Calculated properties

r2SCAN gives the AlGaAs$_{2}$(110)–nickel monosilicide interface an interfacial energy γ of 1.30 J m-2.